orthorhombic LaY₂Mg₃RhIr₂ (Amm2) | r2SCAN | states at the Fermi level 0.54 per eV per atom
monoclinic CdSbP (C2) | r²SCAN+rVV10 | bulk modulus 42 GPa
YCu4Al (Cmmm) | r2SCAN | resistivity times mean free path along worst axis 11.9 ×10⁻¹⁶ Ω m²
rhombohedral NaLi₃MnH₆ (R-3m) | r2SCAN | mean electron effective mass 2.20 electron masses